Simulation summary

crystal, case, functional, remark, jump distance [Å], net displacement of the most displaced host atom in the barrier-crossing event [Å], "hopping barrier for that one jump from its shallower minimum, using coarser settings [eV]", single-hop migration barrier from the deeper site (coarser settings) [eV]
hydrogenated amorphous silicon carbonitride (SiCN:H) with 39% H (modelled as Si36N22C28H54), "one HF molecule, at one cell's bottleneck, in a ring of 13 Si, 10 C and 3 N atoms, centred 2 Å from the nearest atom of the undisturbed glass, closest contact H to H 1.58 Å", r2SCAN+rVV10, "the glass is a bond-switching model; for the intact gas, which may also react with the glass", 4.2, 0.4, 0.34, 0.76
"a-SiO2 (normal density, bond-switching model)", "one Ar atom, at one cell's bottleneck, in a ring of 7 Si and 7 O atoms, centred 2.33 Å from the nearest atom of the undisturbed glass, closest contact Ar to O 2.62 Å", r2SCAN+rVV10, the glass is a bond-switching model, 4.4, 0.4, 0.52, 0.61
Si44N62H26 supercell representing amorphous SiN:H with 20 at% H, "one NO molecule, at one cell's bottleneck, in a ring of 8 Si and 8 N atoms, centred 1.18 Å from the nearest atom of the undisturbed glass, closest contact N to N 1.94 Å", r2SCAN+rVV10, "the glass is a bond-switching model; the search can miss sites where the gas takes an electron or reacts; for the intact gas, which may also react with the glass; the gas is partly an ion, which semilocal DFT favours", 4.9, 0.5, 0.80, 1.36
phosphosilicate glass with one P to eight Si (modelled as Si32P4O74), "one HCl molecule, at one cell's bottleneck, in a ring of 9 Si, 1 P and 10 O atoms, centred 2.14 Å from the nearest atom of the undisturbed glass, closest contact H to O 2.06 Å", r2SCAN+rVV10, "the glass is a bond-switching model; for the intact gas, which may also react with the glass; a lower path may be missing", 3.2, 0.7, 0.06, 1.29
"hydrogenated amorphous silicon carbonitride (a-SiCN:H, 21 at.% H, Si46N32C26H28 cell)", "one Kr atom, at one cell's bottleneck, in a ring of 8 Si, 4 C and 4 N atoms, centred 1.57 Å from the nearest atom of the undisturbed glass, closest contact Kr to H 2.20 Å", r2SCAN+rVV10, the glass is a bond-switching model, 5.7, 1.0, 0.19, 3.03
glassy ZrO2, "one He atom, at one cell's bottleneck, in a ring of 3 Zr and 3 O atoms, centred 1.29 Å from the nearest atom of the undisturbed glass, closest contact He to O 1.98 Å", r2SCAN+rVV10, a learned potential made the glass; bonds of the glass change, 5.1, 0.6, 1.20, 2.14
"a-SiO2 (1 OH per 6 Si, Si36O75H6 supercell)", "one Xe atom, at one cell's bottleneck, in a ring of 10 Si and 10 O atoms, centred 2.01 Å from the nearest atom of the undisturbed glass, closest contact Xe to O 2.88 Å", r2SCAN+rVV10, the glass is a bond-switching model, 8.4, 2.4, 1.89, 1.90
non-crystalline SiBCN with 8 atom % H (represented by Si28B24N54C8H10), "one CO molecule, at one cell's bottleneck, in a ring of 3 Si, 4 B, 1 C and 6 N atoms, centred 1.56 Å from the nearest atom of the undisturbed glass, closest contact O to H 1.86 Å", r2SCAN+rVV10, "the glass is a bond-switching model; for the intact gas, which may also react with the glass", 4.8, 0.8, 0.20, 2.09